DFT results

Q: What does r2SCAN meta-GGA give for the tungsten rhenium cobalt boride W2Re3Co3B4 in Pm (spin-unpolarized)?
A: The ΔH_f is -0.2 eV/atom.

Task: estimate the r2SCAN+U result for the sodium manganese fluoride Na2Mn3F12 in R-3.
Answer: ρ 3.43 g/cc and ΔE vs. competing phases 28 meV/atom

Task: estimate the r2SCAN meta-GGA result for the vanadium fluoride VF3 in Imma.
Answer: net magnetization 0.5 μ_B/atom

Q: What does HSE06 hybrid DFT give for the calcium aluminum silicide CaAl2Si2 in P-3m1?
A: The computed bandgap is 0.0 eV.
Experimentally, CaAl2Si2 (P-3m1) has a band gap of 0 eV (CaAl2Si2 type, a metal, no gap).

Q: What does GGA-PBE give for intermetallic HfTa2V6 in P-3m1?
A: The shear modulus μ is 24 GPa and the Young's modulus of elasticity is 69 GPa.

Q: What does r2SCAN meta-GGA give for Mn3PtC in P4/mmm?
A: The computed bandgap is 0.0 eV.

Task: estimate the r2SCAN meta-GGA result for CaYRu2O6 in Imm2.
Answer: ρ 6.13 g/cc, ΔE vs. competing phases 90 meV/atom, energy of cohesion 5.79 eV/atom and electronic DOS g(E_F) 0.32 per eV per atom

Task: estimate the r2SCAN meta-GGA result for the rhenium beryllium silicide Re3Be2Si4 in Immm.
Answer: atomic volume 12 Å³/atom

Q: What does r2SCAN meta-GGA give for the lithium cerium phosphide Li2CeP2 in P-3m1?
A: The shear modulus μ is 37.4 GPa and the Young's modulus of elasticity is 92 GPa.

Q: What does r2SCAN+rVV10 give for the potassium titanium manganese arsenide K4TiMn2As4 in I-42m?
A: The maximum local magnetic moment is 4.17 Bohr magnetons, the spontaneous magnetization is 0.00 T and the energy by which FM order is favored over the best competing order is -59 meV per magnetic atom.

Task: estimate the r2SCAN meta-GGA result for YNb2Si2 in P4/mbm.
Answer: net magnetization 0.0 μ_B/atom

Q: What does r2SCAN meta-GGA give for CoFeCrS4 in P4122?
A: The net magnetization is 0.7 μ_B/atom.

Q: What does r2SCAN+rVV10 give for PbSO4 in Pmn21?
A: The ΔH_f is -1.6 eV/atom.
As measured, PbSO4 (anglesite, Pnma) has a formation enthalpy of -919.94 kJ/mol (298 K).

Q: What does r2SCAN+rVV10 give for In3Sb2As in I-4m2?
A: The ρ is 5.66 g/cc, the ΔE vs. competing phases is 18 meV/atom and the energy of cohesion is 3.00 eV/atom.

Q: What does r2SCAN meta-GGA give for the calcium iron oxide Ca2Fe3O8 in P-1?
A: The ρ is 4.02 g/cc and the energy of cohesion is 5.22 eV/atom.

Q: What does r2SCAN+U give for the lithium chromium titanium oxide LiCrTiO4 in P-4m2?
A: The energy of antiparallel relative to parallel spins with identical cell and atomic positions is -33.7 meV per magnetic atom, the change in ferromagnetic stabilization energy per 1% increase in volume is 3.67 meV per magnetic atom, the relative volume excess of the ferromagnetic state over the antiparallel spin state is 0.59 %, the FM/AFM ratio of local magnetic moment magnitudes is 1.02, the proportion of the energy gain from antiparallel spin ordering removed by expanding the cell volume by 1% is 10.9 % and the E(FM) − E(AFM) with both orders on one fixed structure is 34 meV per magnetic atom.